crystal & case & functional & remark & result \\
\hline
reaction Rh(acac)(cod)* + O* → Rh(cyclo[CH2CH2CHCHCH2CHCHCH])(acac)* + OH* on Rh(111) precovered with 5.1 O per nm² & 1.57 nm² cell, acac: acetylacetonate, cod: 1,5-cyclooctadiene & r2SCAN+rVV10//rev-vdW-DF2 & the same calculation in rev-vdW-DF2 missed its lab check on clean surfaces' barriers; the slab's lower magnetic state isn't used & E$_a$ relative to separately adsorbed reactants 1.33 eV \\
amorphous In-Ga-Zn oxide (In:Ga:Zn = 3:1:1) & O atom (bonded to 1 In and 2 Ga; to 2 In and 2 Ga without the defect; 3.68 Å from the defect) at an O vacancy (charge 0; the missing O was bonded to 2 In and 2 Zn; nearest metals Zn at 1.4 Å, Zn at 1.5 Å, In at 2.4 Å, In at 2.6 Å and Zn at 3.6 Å) & r²SCAN & not checked against measurements; a learned potential made the glass; with the core hole its sign may differ & initial-state O 1s core-level binding energy shift relative to the O average in the defect-free film 0.55 eV; initial-state O 1s core-level shift (CLS) from the same atom's binding energy in the pristine structure -0.01 eV \\